Calculated properties

When Mg3Be8Al6GeSiN16 (No. 156) is calculated with r²SCAN, the smallest principal effective mass of holes is 1.28 m_e, the hole DOS mass is 4.87 m_e, the energy separation to the next band at the valence band maximum is 0.00 eV, the smallest energy separation to the next band among states near the valence band maximum is 0.00 eV and the magnitude of the exchange splitting of the valence band edge is 0.00 eV.
We ran a calculation of effective masses (r2SCAN on HSE06's structure, without spin-orbit coupling) on Mg10Ni5Sc4O21 (No. 12) and found that its smallest principal effective mass of holes is 21.86 m_e, its hole DOS mass is 16.56 m_e, its energy separation to the next band at the valence band maximum is 0.03 eV, its smallest energy separation to the next band among states near the valence band maximum is 0.00 eV and its magnitude of the exchange splitting of the valence band edge is 0.00 eV.
When arsenic(III) sulfide (As2S3) (No. 206) is calculated with r2SCAN+rVV10, the smallest principal effective mass of holes is 3.08 m_e, the largest principal effective mass of holes is 3.08 m_e, the magnitude of the exchange splitting of the valence band edge is 0.00 eV and the energy separation to the next band at the valence band maximum is 0.00 eV.
We ran r2SCAN+rVV10 on boron nitride (BN) (No. 160) and found that its smallest principal effective mass of holes is 0.82 m_e, its largest principal effective mass of holes is 1.25 m_e, its magnitude of the exchange splitting of the valence band edge is 0.00 eV and its energy separation to the next band at the valence band maximum is 0.00 eV.